At the GGA-PBEsol level, Fe₃Co₄Ge (P4/mmm, tetragonal) shows a net spin moment of 1.78 μ_B/atom.